According to DFT (r2SCAN), the NaCl(111) surface (Fm-3m, cubic) (16.2 Å slab, relaxed in the 1×1 cell, cut between atomic planes 1.62 Å apart, with Na outermost on one side and Cl on the other) (remark: may depend on the slab's thickness; on a k-mesh that may miss the band edges) has a theoretical slab band gap including surface states of 0.00 eV.

At the rev-vdW-DF2 level, the band of the antisymmetric N-H stretch of weakly hydrogen-bonded NH2 bonded to Al (one mode per cell) at the reacting site after the step N-H* + Hf(NMe2)4 → N-Hf(NMe2)3* + HNMe2 on AlN(10-10) passivated with one NH2 group on every outermost Al and one H atom on every outermost N (0.9 nm² cell) (remark: not checked against measurements; the product may have lower forms) shows an IR intensity per cell from the dynamic dipole normal to the surface of 0.2 km/mol.

According to RPBE, a 3-atom Au cluster on bare NiSi(010), in the setting Pnma, whose b is the shortest axis (lowest form found, including any reaction with the surface) (remark: the same calculation in r2SCAN+rVV10 missed its lab check; may include a change of the surface itself; it reacts with the surface, and a lower structure may well be missing; the thin slab distorts; the surface is metastable, as it has a lower form) has an energy per atom to break the cluster up completely into isolated adatoms on the surface of -0.08 eV, a formation energy per atom with respect to bulk metal of -0.47 eV and an E_b = (E_slab + n E_atom − E_cluster/slab)/n of 2.92 eV.

At the CCSD(T)//ωB97X-D3(BJ) level, the gas-phase fragmentation of Sn(SiH3) into atomic tin and SiH3 (remark: not checked against measurements; an atom's spin-orbit lowering may be too small) shows a BDE(0 K) of 2.11 eV.

At the optB88-vdW//rev-vdW-DF2 level, the reaction step from Al(CH3)3* and MoO2F2* to Al(CH3)3F* and MoO2F* on the Mo(110) facet (remark: this method puts whole depositions too far uphill) shows a surface reaction energy ΔE, each adsorbate in its own cell of -0.16 eV.

At the scalar-relativistic ωB97M-V level, an isolated pair of neutral Pd and Hg atoms (lowest electronic state found, relative to the separate atoms) (remark: not checked against measurements) shows an interaction energy ΔE_int at 0.9 Å of 468.7 eV, an interaction energy ΔE_int at 1 Å of 298.0 eV, an interaction energy ΔE_int at 1.1 Å of 193.4 eV, an interaction energy ΔE_int at 1.2 Å of 127.2 eV, an interaction energy ΔE_int at 1.3 Å of 83.76 eV and an interaction energy ΔE_int at 1.4 Å of 55.12 eV.

According to rev-vdW-DF2, dissociation of adsorbed SiClF into SiF* and Cl* on Si-terminated TaSi2(10-12) (remark: the saddle is mainly another motion than the bond's breaking) has a transition-state Si–Cl bond length for the bond being broken of 2.15 Å, a ν_imag of the transition state (magnitude, slab frozen) of 39 cm^-1, a total net Bader charge of the adsorbed species in the TS geometry of -0.26 e and a ZPE difference between transition state and initial state of 0.00 eV.

According to r2SCAN+rVV10, Sr-doped, O-deficient tetragonal ZrO2 (P42/nmc) with Sr on 6.25% of cation sites and compensating vacancies on 3.12% of O sites (clamped to the polar phase's (001) plane at -2% biaxial strain, in its own lowest orientation, one quasi-random Zr30Sr2O62 cell) has a Bader charge of Sr (average) of 1.59 e, a Bader charge of Zr (average) of 2.69 e and a Bader charge of O (average) of -1.35 e.